amorphous SiO₂ with 4.1 OH/nm², reaction Ru(tmm)(CO)3 → Ru(tmm)(CO)2* + CO (Ru(tmm)(CO)3 = tricarbonyl(trimethylenemethane)ruthenium) at a full inhibitor layer of (3-aminopropyl)triethoxysilane (bound by APTES + H* → SiC7H18NO2* + C2H6O; 1.4 per nm²), less one molecule per cell,, A = 1.45 nm², P = 10 Pa by transition-state theory on rev-vdW-DF2//r2SCAN+rVV10 (remark: not checked against measurements; one patch of a glass that a learned potential made; the slab has a lower form; with estimated vibrations) -> base-10 logarithm of the per-site net rate in s⁻¹ at 150 °C, assuming no competing reactions -14.8, base-10 logarithm of the per-site net rate in s⁻¹ at 250 °C, assuming no competing reactions -12.3, base-10 logarithm of the per-site net rate in s⁻¹ at 350 °C, assuming no competing reactions -10.6